| compound | symmetry | method | result |
|---|---|---|---|
| NiRhRuO$_{6}$ | P$\bar{3}$1c | r2SCAN+U | effective mass of holes in the a–b plane 4.8 m₀; hole effective mass along [001] 9.9 m₀ |
| Cs3Ca2PaS6 | C2/m | r2SCAN+rVV10 | hole mass m$_{h}$ at 3 degrees from [101] 2.1 m₀; m$_{h}$* along b 3.1 m₀; hole mass m$_{h}$ at 7 degrees from [10$\bar{1}$] 3.1 m₀ |
| CsIn$_{4}$Cl$_{5}$ | C2/m | r2SCAN+rVV10 | m$_{h}$* along b 0.55 m₀; hole mass m$_{h}$ at 15 degrees from [101] 0.86 m₀; hole mass m$_{h}$ at 5 degrees from [10$\bar{1}$] 1.4 m₀ |
| TlHgPF$_{6}$ | Cm | r2SCAN+rVV10 | effective hole mass along a direction tilted 3° from the normal to the b–c plane 0.41 m₀; m$_{h}$* along b 0.72 m₀; hole mass 3° off the c-axis 5.2 m₀ |
| FrFeS2 | C2/c | r2SCAN+rVV10 | hole mass 9° off the c-axis 0.81 m₀; m$_{h}$* along b 1.9 m₀; effective hole mass along a direction tilted 9° from the normal to the b–c plane 5.1 m₀ |
| K3Y(BO3)2 | Pnnm | DFT (r2SCAN) | hole effective mass along [001] 1.4 m₀; m$_{h}$* along b 1.6 m₀; a-axis hole mass m$_{h}$,a 8.4 m₀ |
| CeHBr$_{2}$ | P6$_{3}$/mmc | r2SCAN+rVV10 | effective mass of holes in the a–b plane 34 m₀ |
| Ca$_{2}$CeMoO$_{6}$ | P2$_{1}$/c | r2SCAN+U | m$_{h}$* along b 1.5 m₀; a-axis hole mass m$_{h}$,a 2.1 m₀; effective hole mass along the ab-plane normal 16 m₀ |
| RbTlMnSe2 | C2/m | r2SCAN+rVV10 | hole mass 5° off the c-axis 1.6 m₀; m$_{h}$* along b 2.9 m₀; effective hole mass along a direction tilted 5° from the normal to the b–c plane 14 m₀ |
| SnGe3Se4 | Pmn21 | r2SCAN+rVV10 | m$_{h}$* along b 0.35 m₀; a-axis hole mass m$_{h}$,a 0.72 m₀; hole effective mass along [001] 0.99 m₀ |
| 3R-CuGaO$_{2}$ | - | DFT (r2SCAN) | effective mass of holes in the a–b plane 1.6 m₀; hole effective mass along [001] 4.3 m₀ |
| ZnV$_{3}$O$_{8}$ | Iba2 | r2SCAN+U | hole effective mass along [001] 4.4 m₀ |
| Na$_{2}$HfTe$_{3}$ | C2/m | r2SCAN+rVV10 | m$_{h}$ at 2° to [100] 0.24 m₀; m$_{h}$* along b 0.51 m₀; m* of holes at 2° from the normal to (001) 2.9 m₀ |
| Cs2LiTiCl6 | Immm | r2SCAN+U+rVV10 | hole effective mass along [001] 3.5 m₀; a-axis hole mass m$_{h}$,a 3.8 m₀; m$_{h}$* along b 6.8 m₀ |
| CsCuPS$_{4}$ | I4/mcm | r2SCAN+rVV10 | effective mass of holes in the a–b plane 5.9 m₀; hole effective mass along [001] 3.8 m₀ |
| C6H13N3O11P2Zn2 | P-1 | r2SCAN+rVV10 | m* of holes at 12° from the normal to (001) 9.8 m₀; hole mass m$_{h}$ at 13 degrees from [1$\bar{1}$0] 17 m₀; hole mass m$_{h}$ at 16 degrees from [110] 42 m₀ |